Calculated properties

WCu5 in P-62m, No. 189 (constrained to the WRu5 lattice) was studied in DFT (r2SCAN), where its mean distance to the nearest neighbour equals 2.658 Å and its mean distance from the Cu site to its 12 nearest neighbours equals 2.699 Å. ordered Cs0.5K0.5NaTe in P4mm, No. 99 was studied in PET-OMat-S (machine-learned potential), where its volume equals 39.0 Å³ per atom. Within DFT (LDA), ZrNiAl-type ScRuSi (remark: doubtful: it includes the strain energy of another functional's geometry) is found to have an energy of formation of -0.96 eV per atom. Sr3AsBi in Pmmn, No. 59 was studied in DFT (LDA), where its volume equals 34.0 Å³ per atom. As measured, unstrained MgO (periclase, Fm-3m) has a refractive index of 1.73 (single crystal, visible). Within HSE06+BSE, MgO (ε_biax = +2.4% in the (110) plane) is found to have a refractive index at 589 nm with excitons of 1.869. GaAlN2 in Pmmn (-3% biaxial strain in the (100) plane) was studied in evGW0@PBEsol, where its computed smallest direct gap equals 3.832 eV. Na2Mg2Si2O7 in P-31m, No. 162 was studied in LAK, where its energy of formation equals -2.86 eV per atom. Within DD-PBE0, K3AgCl4 in Cmmm is found to have a computed smallest direct gap of 6.614 eV. Ba3Mg3AsP2H3 in R3 was studied in SG4, where its mean electronic relative permittivity equals 8.168, its long-wavelength refractive index (mean over directions) equals 2.858 and its birefringence (extraordinary less ordinary index) equals -0.077. Within DFT-PBEsol, ScZrRuIr in F-43m (remark: without LO-TO splitting) is found to have a top optical phonon of 263 cm⁻¹. Fr2MoAgCl6 in Fm-3m, No. 225 (constrained to the Fr2MoAgBr6 lattice) was studied in DFT-PBEsol, where its net moment equals 0.30 μB per atom. orthorhombic CsPbBr3 (+2.4% strain along [100], no Poisson relaxation) was studied in hybrid DFT (HSE06), where its computed band gap equals 3.75 eV. Within DFT-PBEsol, PtSe in R3m, No. 160 is found to have an energy of formation of -0.16 eV per atom. Within DFT (r2SCAN), Mg3Cd3HfO8 in C2/m, No. 12 is found to have a volume of 12.3 Å³ per atom. Rb2CdO2 in Ibam, No. 72 (constrained to the Rb2ZnO2 lattice) was studied in DFT (r2SCAN), where its lowest optical phonon at the zone centre (negative if imaginary) equals 51.18 cm⁻¹, its mean electronic relative permittivity equals 3.442 and its long-wavelength refractive index (mean over directions) equals 1.855. Within SevenNet-l3i5 (machine-learned potential), La2LuAlO6 in R-3, No. 148 is found to have an elastic constant C44 of 51.83 GPa, a highest zone-centre vibration of the computed cell of 681.3 cm⁻¹, a Poisson's ratio (Hill average) of 0.329, a longitudinal speed of sound in a polycrystal of 5.702 km/s, a transverse speed of sound in a polycrystal of 2.876 km/s and an elastic Debye temperature of 409.2 K.